* pristine Ir(111), surface Ir atom (bonded to H and 9 Ir, and to C of the adsorbate; level with the adsorbate-free surface's top heavy atom) beside reacted BMe3 (split into C2H6B (on Ir) and CH3 (on Ir)), at a coverage of 0.98/nm²: RPBE ΔSCF on r²SCAN+rVV10 geometries (remark: its lab check passed, but had no case like this; other products may be lower) core-level Ir 4f7/2 binding energy (from the Fermi level, calibrated to one measured line) 60.65 eV, core-level Ir 4f7/2 binding-energy shift (relative to the substrate's own line) -0.16 eV